Calculated properties

1. rhombohedral Al2As2Ga3N3 (R3m, #160): MACE-MPA-0 (machine-learned potential) lowest zone-center optical phonon frequency (negative if imaginary) 40.92 cm⁻¹